{"formula": "NH2(a) → NH(a) + H(a) on Si-terminated t-WSi2(112) predosed to a coverage of 7.2 N atoms/nm²", "case": "surface cell area 1.24 nm²", "xc": "r2SCAN+rVV10//rev-vdW-DF2", "remark": "the same calculation in rev-vdW-DF2 missed its lab check on clean surfaces' barriers; the surface itself rearranges", "activation energy from the adsorbed reactant [eV]": 1.64, "transition-state energy relative to the separately adsorbed products [eV]": 1.70, "E_TS(covered) − E_TS(clean), both relative to the gas phase [eV]": -0.20}
{"formula": "Ge4Se3S", "sg": "P-1", "case": "Pd on Ge's site, an ordered alloy, on the 2i site with 1 S + 2 Se neighbours at a mean 2.53 Å", "xc": "r2SCAN+rVV10", "Bader charge of the Pd atom in charge state 0 [e]": 0.11, "Bader charge of the Pd atom in charge state -1 [e]": 0.06, "Bader charge of the Pd atom in charge state -2 [e]": -0.06}